Computed values

Q: What does r²SCAN+D3(BJ)-ATM give for orthorhombic SrInGaO4 [#74]?
A: The E_form is -2.23 eV/atom.

Q: What does r²SCAN+rVV10 give for a sheet of PtNb2S6 [C2/m] (1 layer) (remark: doubtful: it includes the strain energy of another functional's geometry)?
A: The E_form is -0.94 eV/atom.

Task: estimate the OFR2 result for MgZr3Ti2 [P4/mmm] (remark: doubtful: it includes the strain energy of another functional's geometry).
Answer: E_form 0.03 eV/atom

Q: What does r2SCAN give for triclinic ordered Mo0.5W1.5OsTe4 [#1]?
A: The E_form is -0.19 eV/atom.

Q: What does vdW-DF3-opt2 give for cubic Pd2Si [#225] (remark: doubtful: it includes the strain energy of another functional's geometry)?
A: The E_form is -0.58 eV/atom.
Measurements on Pd2Si (P-62m) find a formation enthalpy of -240.2 kJ/mol.

Q: What does rev-vdW-DF2 give for monoclinic RuAg2O2F4 [#12]?
A: The E_form is -1.21 eV/atom.

Task: estimate the r²SCAN+D3(BJ) result for SrYAuSe3 [P21/m].
Answer: E_form -1.72 eV/atom

Q: What does SCAN+rVV10 give for rhombohedral BeZn3TeS3 [#160]?
A: The E_form is -0.83 eV/atom.